ωB97M-V//ωB97X-D3(BJ) predicts that dissociative electron attachment to gas-phase (CF3)2CHOH yielding H⁻ and (CF3)2COH (parent molecule: hexafluoroisopropanol) (remark: not checked against measurements) has a 0 K thermochemical limit for the reaction of 3.28 eV.